- DyRh3B [Pm-3m]: DFT (r2SCAN) (remark: 4f moments left out; the magnetic order is undecided) magnetic moment 0.11 μB/atom
- O7 W2 Y2 [R3m]: DFT (r2SCAN) magnetic moment 0.00 μB/atom